DFT results

TiPtAg2 (P21/m), on the lattice of TiPtCo2 | HSE06 hybrid DFT | theoretical bandgap: 0.00 eV